Computed values

LiAcTe2 in Fm-3m, (311) face by r²SCAN+rVV10 (remark: perhaps lowered by a distortion) -> specific surface energy 0.4 J m-2
indium monotelluride-II, (111) face by GGA-PBE -> specific surface energy 0.2 J m-2
LiScAu2 in Fm-3m, (111) surface by r²SCAN+rVV10 -> specific surface energy 1.2 J m-2
ThRu2B2 in Fddd, (101) face by r²SCAN -> specific surface energy 2.1 J m-2